* low-density non-crystalline InGaZnO4 (mass density 5.53 g/cm³), O atom (bonded to 2 In, 1 Ga and 1 Zn; 3.56 Å from the defect) at interstitial H (charge +1; as a hydroxyl; nearest metals Ga at 2.4 Å, Ga at 2.5 Å, In at 2.7 Å, Ga at 2.8 Å and In at 3.5 Å): LAK on r2SCAN geometries (remark: such values missed their lab check; a learned potential made the glass) quadrupole coupling C_Q of ¹⁷O -2.17 MHz